{"compound": "interstitial H near the interface of orthorhombic Hf0.5Zr0.5O2(100) on amorphous SiO2", "system": "6.4 Å into the amorphous SiO2 from interface 1, bonded to 1 O at charge +1, bonded to 1 Si at charge -1", "method": "HISS", "remark": "one site in one model; a metastable level in HSE06; the H stays a proton, with its electrons on the stack's own atoms; the same calculation in HSE06 missed its lab check", "transition level above valence band of orthorhombic Hf0.5Zr0.5O2 (+1/0) [eV]": 5.52}
{"compound": "O atom in an interstitial position near the boundary between orthorhombic Hf0.5Zr0.5O2(100) and amorphous Al2O3", "system": "4.7 Å into the orthorhombic Hf0.5Zr0.5O2 from interface 2, bonded to 1 Hf + 2 Zr at charge 0, bonded to 2 Hf + 2 Zr at charge -2", "method": "TASK", "remark": "one site in one model; the defect moves or rebonds away from this site; its depth differs with its charge; the same calculation in HSE06 missed its lab check", "transition level above valence band of orthorhombic Hf0.5Zr0.5O2 (0/-2) [eV]": 1.56}